| crystal | space group | system | theory | result |
|---|---|---|---|---|
| ordered Hf0.75Ti0.25P | P2/c | - | GGA-PBEsol | density of states within about 0.4 eV of the Fermi level 0.487 states/eV per atom; energy relative to the P-6m2 structure 79.91 meV/atom |
| ScZr2NbC4 | P-1 | - | GGA-PBEsol | density of states within about 0.4 eV of the Fermi level 0.173 states/eV per atom; highest zone-centre vibration of the computed cell 705.4 cm⁻¹; energy relative to the P2/m order -3.014 meV/atom |
| ScPd2Sb | Fm-3m | - | HSE | density of states within about 0.4 eV of the Fermi level 0.213 states/eV per atom |
| Cu3AsSe4 | Fmm2 | - | HSE | density of states within about 0.4 eV of the Fermi level 0.111 states/eV per atom |
| Fe5PtPdNi | Imma | - | GAM | density of states within about 0.4 eV of the Fermi level 0.866 states/eV per atom; spin polarisation near the Fermi level -68.64 %; largest spin moment on one atom 2.924 μB |
| Zr5CdPb3 | P6_3/mcm | biaxial ε∥ = +1%, (0001) plane | HSEsol | density of states within about 0.4 eV of the Fermi level 0.599 states/eV per atom |
| Nb4Ru3PtSi8 | I-42m | - | r²SCAN | density of states within about 0.4 eV of the Fermi level 0.571 states/eV per atom |
| MoIr | Pnma | uniaxial [001] strain of -3% | MS1 | density of states within about 0.4 eV of the Fermi level 0.736 states/eV per atom |